DFT results

| Formula | Symmetry | Case | Functional | Remark | Result | observed |
|---|---|---|---|---|---|---|
| cubic W6AlSi | Pm-3 | - | DFT-PBEsol | - | D(E) averaged from about 0.2 eV below to about 0.2 eV above E_F 0.439 states/eV per atom; arithmetic mean of the Voigt and Reuss shear moduli 153.0 GPa; polycrystalline Young's modulus (Hill) 388.8 GPa; elastic constant C11 558.5 GPa; elastic constant C12 143.7 GPa; elastic constant C44 124.6 GPa | - |
| W2CuPt | P4/mmm | - | hybrid DFT (HSE06) | doubtful | D(E) averaged from about 0.2 eV below to about 0.2 eV above E_F 0.670 states/eV per atom; average Fermi velocity 4.375 10⁵ m/s | - |
| cubic YCu4Ag | F-43m | in the YPd4Ag lattice | hybrid DFT (HSE06) | - | D(E) averaged from about 0.2 eV below to about 0.2 eV above E_F 0.538 states/eV per atom | - |
| cubic K2HfRuO6 | Fm-3m | in the K2NbRuO6 lattice | DFT-PBEsol | - | D(E) averaged from about 0.2 eV below to about 0.2 eV above E_F 0.464 states/eV per atom | - |
| tetragonal AuRhIn2 | P4/mmm | in the IrRhIn2 lattice | DFT (r2SCAN) | - | D(E) averaged from about 0.2 eV below to about 0.2 eV above E_F 0.337 states/eV per atom; average Fermi velocity 8.703 10⁵ m/s; free-carrier plasma energy averaged over all directions 6.719 eV; bare in-plane plasma frequency ω_p,ab 7.167 eV; ω_p ∥ c 5.718 eV; (ρλ)_avg over directions 10.25 10⁻¹⁶ Ω m² | - |
| rhombohedral CaZn2Al | R-3m | in the CaCu2Al lattice | HSE12 | - | D(E) averaged from about 0.2 eV below to about 0.2 eV above E_F 0.320 states/eV per atom; average Fermi velocity 8.798 10⁵ m/s | - |
| cubic MgYCu4 | F-43m | - | DFT-PBEsol | - | D(E) averaged from about 0.2 eV below to about 0.2 eV above E_F 0.457 states/eV per atom | - |
| tetragonal TiNbGe | P4/nmm | - | DFT-PBEsol | - | D(E) averaged from about 0.2 eV below to about 0.2 eV above E_F 0.624 states/eV per atom; arithmetic mean of the Voigt and Reuss shear moduli 76.40 GPa; polycrystalline Young's modulus (Hill) 199.3 GPa; free-carrier plasma energy averaged over all directions 4.142 eV; bare in-plane plasma frequency ω_p,ab 4.636 eV; (ρλ)_avg over directions 12.46 10⁻¹⁶ Ω m² | - |
| tetragonal Y3Fe2In | P4/mmm | - | TASK | - | D(E) averaged from about 0.2 eV below to about 0.2 eV above E_F 1.083 states/eV per atom; spin polarization near E_F -54.98 %; maximum local spin moment 2.748 μ_B | - |
| cubic Zr3Te | Pm-3m | - | hybrid DFT (HSE06) | - | D(E) averaged from about 0.2 eV below to about 0.2 eV above E_F 0.956 states/eV per atom | - |
| tetragonal Sr2Ga3Al4Si | P-4m2 | - | DFT-PBEsol | - | D(E) averaged from about 0.2 eV below to about 0.2 eV above E_F 0.241 states/eV per atom | - |
| La2InGa3Al4 | Amm2 | -1.6% uniaxial strain along [001] | HSE12s | - | D(E) averaged from about 0.2 eV below to about 0.2 eV above E_F 0.453 states/eV per atom; energy relative to the unstrained structure 1.454 meV atom⁻¹; uniaxial normal stress (compression negative) -1.251 GPa | - |
| trigonal LaZrNi2Ge2 | P-3m1 | - | DFT (LDA) | - | D(E) averaged from about 0.2 eV below to about 0.2 eV above E_F 0.580 states/eV per atom | - |
| orthorhombic SrCaAg2Zn2Si4 | C222 | - | DFT-PBEsol | - | D(E) averaged from about 0.2 eV below to about 0.2 eV above E_F 0.236 states/eV per atom; arithmetic mean of the Voigt and Reuss shear moduli 52.00 GPa; polycrystalline Young's modulus (Hill) 128.7 GPa; Poisson's ratio (Voigt–Reuss–Hill average) 0.237; v_L (polycrystal) 5.353 km s⁻¹; transverse acoustic velocity v_T in polycrystalline form 3.141 km s⁻¹ | - |
| D019 Mn3Ge | - | (0001) in-plane biaxial strain of +1.6% | LDA (VWN) | - | D(E) averaged from about 0.2 eV below to about 0.2 eV above E_F 1.164 states/eV per atom; spin polarization near E_F -9.02 %; maximum local spin moment 2.927 μ_B | unstrained Mn3Ge (hexagonal, P63/mmc): ordered moment 2 μB (for Mn, neutron diffraction) |
| trigonal Ta5W | P-3m1 | pressurized to 4 GPa | DFT (r2SCAN) | - | D(E) averaged from about 0.2 eV below to about 0.2 eV above E_F 1.075 states/eV per atom | - |